DFT results

Compound  Space group  System  Method  Remark  Calculated bandgap [eV]
CuAuSn  I4/mmm  -  DFT-r2SCAN  -  0.00
RuFeN₄  #18  (2,2) superlattice  WC  -  0.00
inverse perovskite SnSr₃O  -  -  DFT-HSE06  -  0.19
Pb₂Co₃Ba  #191  -  HISS  doubtful: the cell isn't fully relaxed  0.00
Mo₂MnMgO₈  #2  (2,2) superlattice  r2SCAN0  not the ground state  2.98
Pd₃Sc₂Y  #123  -  DFT (LDA)  -  0.00
ZnHg₅SeSTe₄  #156  (1,1) superlattice  WC  -  0.00
InHfN₂  #123  (3,3) superlattice  DFT-HSE06  -  0.00